Calculated properties

| compound | space group | case | functional | remark | result | observed |
|---|---|---|---|---|---|---|
| CsRbH2 | R-3m | (11-20) surface, 6.6 Å film | HSE06@PBE | - | E_vac − E_CBM 0.91 eV | - |
| WReSe4 (tungsten rhenium selenide) | No. 8 | - | PBE+D3(BJ) | - | V/N 19.7 A^3/atom | - |
| In2AlAs3 | P3m1 | - | SevenNet-l3i5 (machine-learned potential) | - | V/N 27.6 A^3/atom | - |
| HfZr2CN2 | P3m1 | neutral Hf-on-Zr antisite (next to 6 N), 24-atom cell, from the pure elements | r2SCAN | - | formation enthalpy -0.08 eV | - |
| ordered Cd0.5Zn0.5Se0.5Te0.5 | No. 160 | - | PET-OMat-S (machine-learned potential) | - | formation energy -0.50 eV atom⁻¹ | - |
| α-MgH2 | P42/mnm | (001) surface, 18.0 Å film | HSE06 | - | ionization energy 6.14 eV | - |
| intermetallic AuAl | No. 11 | - | PBE | - | density of states within about 0.4 eV of the Fermi energy 0.261 states/eV per atom | - |
| B19 TiPt | Pmma | (100) surface, 6.9 Å film | LDA | - | computed bandgap energy 0.00 eV | - |
| Pt3NiSi4 (platinum nickel silicide) | No. 8 | - | revTPSS | doubtful: it includes the strain energy of another functional's geometry | formation energy -0.67 eV atom⁻¹ | - |
| ordered Al0.5Ga0.5As | No. 115 | (100) surface, film 6.1 angstroms in thickness | PBE | - | ionization energy 5.18 eV | - |
| YScN2 (yttrium scandium nitride) | No. 123 | (110) surface, film 4.7 angstroms in thickness | r2SCAN | - | computed minimum direct band gap 0.755 eV | - |
| ordered Ba0.5Sr0.5TiO3 | No. 225 | - | HSE06 | doubtful: it includes the strain energy of another functional's geometry | excess enthalpy over a mechanical mixture of I4/mcm SrTiO3 and I4/mcm BaTiO3 8.003 meV/atom | - |
| α-elemental gallium | - | (010) surface, film 7.7 angstroms in thickness | PBE+rVV10L | - | workfunction 4.34 eV | Ga (Cmce): work function = 4.2 eV (metallic) |
| GeSi4C | P3m1 | - | r2SCAN | - | density of states within about 0.4 eV of the Fermi energy 0.106 states/eV per atom | - |
| trigermanium tetranitride | No. 220 | Ga_Ge defect, substitution level 1/12 | r2SCAN | - | total magnetization of the cell 1 μ_B; maximum atom-resolved spin moment 0.074 μ_B | - |
| intermetallic In6Sn | No. 12 | - | PBEsol | - | density of states within about 0.2 eV of the Fermi energy 0.442 states/eV per atom | - |